Compound  System  Functional  Remark  Electron-impact ionisation rate coefficient for Maxwellian electrons at kT = 2 eV [m³/s]  Electron-impact ionisation rate coefficient for Maxwellian electrons at kT = 3 eV [m³/s]  Electron-impact ionisation rate coefficient for Maxwellian electrons at kT = 5 eV [m³/s]  Electron-impact ionisation rate coefficient for Maxwellian electrons at kT = 10 eV [m³/s]
gaseous Sn(NMe2)  name: (dimethylamido)tin  binary-encounter-Bethe (BEB) theory on Hartree-Fock orbitals with an ωB97M-V threshold  not checked against measurements  1.7e-15  7.4e-15  3e-14  1.1e-13
gaseous HfCl3(OEt)  name: trichloro(ethoxo)hafnium  binary-encounter-Bethe (BEB) theory on Hartree-Fock orbitals with an ωB97M-V threshold  not checked against measurements; Hartree-Fock's electronic state may differ from DFT's  2.8e-16  2.9e-15  2.2e-14  1.3e-13
gaseous In(NMe3)  name: (trimethylamine)indium  binary-encounter-Bethe (BEB) theory on Hartree-Fock orbitals with an ωB97M-V threshold  not checked against measurements  5e-15  1.6e-14  4.8e-14  1.5e-13
gaseous GeH2(OMe2)  name: (dimethyl ether)dihydridogermanium  binary-encounter-Bethe (BEB) theory on Hartree-Fock orbitals with an ωB97M-V threshold  not checked against measurements  8e-16  4.5e-15  2.2e-14  9.5e-14
gaseous Al(CF3)2  name: bis(trifluoromethyl)aluminium  binary-encounter-Bethe (BEB) theory on Hartree-Fock orbitals with an ωB97M-V threshold  not checked against measurements  1.6e-16  1.1e-15  7.6e-15  4.8e-14
gaseous Cr(PF3)3  name: tris(trifluorophosphine)chromium  binary-encounter-Bethe (BEB) theory on Hartree-Fock orbitals with an ωB97M-V threshold  not checked against measurements; Hartree-Fock's electronic state may differ from DFT's; a ground state's spin is unsure  5.3e-16  2.8e-15  1.5e-14  8.5e-14
gaseous RuO2  name: ruthenium dioxide  binary-encounter-Bethe (BEB) theory on Hartree-Fock orbitals with an ωB97M-V threshold  not checked against measurements; its ionization threshold is unsure; Hartree-Fock's electronic state may differ from DFT's  1e-16  9.8e-16  7.3e-15  4.2e-14
gaseous SnMe3(OSiMe3)  name: trimethyl(trimethylsiloxo)tin  binary-encounter-Bethe (BEB) theory on Hartree-Fock orbitals with an ωB97M-V threshold  not checked against measurements  4.6e-16  4.1e-15  3e-14  1.7e-13
gaseous MoMeCl4  name: tetrachloro(methyl)molybdenum  binary-encounter-Bethe (BEB) theory on Hartree-Fock orbitals with an ωB97M-V threshold  not checked against measurements; Hartree-Fock's electronic state may differ from DFT's  2.9e-16  2.9e-15  2.2e-14  1.2e-13
gaseous SiClI3  name: chlorotriiodosilane  binary-encounter-Bethe (BEB) theory on Hartree-Fock orbitals with an ωB97M-V threshold  not checked against measurements  7.9e-16  6.2e-15  3.7e-14  1.7e-13
gaseous Ti(OtBu)3  name: tris(tert-butoxo)titanium  binary-encounter-Bethe (BEB) theory on Hartree-Fock orbitals with an ωB97M-V threshold  not checked against measurements; Hartree-Fock's electronic state may differ from DFT's  6.3e-16  5.3e-15  3.9e-14  2.3e-13
gaseous Ge(OH)(dmamp)  name: (1-dimethylamino-2-methyl-2-propoxo)(hydroxo)germanium  binary-encounter-Bethe (BEB) theory on Hartree-Fock orbitals with an ωB97M-V threshold  not checked against measurements  6e-16  4.3e-15  2.8e-14  1.5e-13
gaseous GeCl(NH2)3  name: triaminochlorogermane  binary-encounter-Bethe (BEB) theory on Hartree-Fock orbitals with an ωB97M-V threshold  not checked against measurements  2.5e-16  2.3e-15  1.6e-14  8.7e-14
gaseous SiF(NHMe)  name: fluoro(methylamido)silicon  binary-encounter-Bethe (BEB) theory on Hartree-Fock orbitals with an ωB97M-V threshold  not checked against measurements  2.6e-16  1.9e-15  1.2e-14  5.9e-14
gaseous Ru(OMe)  name: methoxoruthenium  binary-encounter-Bethe (BEB) theory on Hartree-Fock orbitals with an ωB97M-V threshold  not checked against measurements; Hartree-Fock's electronic state may differ from DFT's  5.9e-16  3.6e-15  1.9e-14  8.5e-14
gaseous SiF(NCO)  name: fluoro(isocyanato)silicon  binary-encounter-Bethe (BEB) theory on Hartree-Fock orbitals with an ωB97M-V threshold  not checked against measurements  1.3e-16  1.1e-15  7.7e-15  4.4e-14